r2SCAN run on Li5OsO5 [C2/m], 189Os Mössbauer spectrum finished: δ(Os) relative to the ¹⁸⁹Ir source = -0.04 mm/s
r²SCAN+rVV10 run on OsFr2O3 [P63/mmc], 189Os nuclear gamma resonance (NGR) spectrum finished: δ(Os) relative to the ¹⁸⁹Ir source = -2.60 mm/s